Calculated properties

crystal  case  method  remark  result
a free-standing (100) film of 6 cation layers cut from antipolar orthorhombic (Pbca) Hf0.5Zr0.5O2  indexed on a 10.0 × 5.2 × 5.1 Å cell, Hf and Zr in alternate planes, with 4 H2O taken up on each face per 27 Å² cell  PBEsol on r2SCAN+rVV10 geometries  the same calculation in r2SCAN+rVV10 missed its lab check  surface formation energy (mean of both faces, relative to the crystal and free H2O at 0 K) -1.06 J/m^2; E_ads per H2O on the clean slab (negative if exothermic) -1.194 eV
a free-standing (010) film of 8 cation layers cut from antipolar orthorhombic (Pbca) HfO2  indexed on a 10.0 × 5.2 × 5.0 Å cell, bare  r2SCAN on r2SCAN+rVV10 geometries  not checked against measurements  surface formation energy (mean of both faces) 1.95 J/m^2; energy measured from that of the bulk P21/c monoclinic structure 427.2 meV per cation; parent-crystal ΔE vs. bulk monoclinic (P21/c) 44.1 meV per cation; magnitude of the vacuum potential step across the slab 0.00 eV
a free-standing (011) film of 8 cation layers cut from polar orthorhombic (Pca21) ZrO2  polar axis c, with 1 × (OH⁻ added on the positive face and H⁺ added on the negative face) per 38 Å² cell  HSE06 on r2SCAN+rVV10 geometries  not checked against measurements  surface formation energy (mean of both faces, relative to the crystal and free H2O at 0 K) 1.05 J/m^2; E_form from bulk monoclinic P21/c and free molecular H2O at 0 K 371.5 meV per cation; parent-crystal ΔE vs. bulk monoclinic (P21/c) 62.7 meV per cation